Calculated properties

* S3 Se5 W4 (P3m1), P3m1 ordering, 25% unlike pairs: PBE+D3(BJ) heat of formation -0.69 eV/atom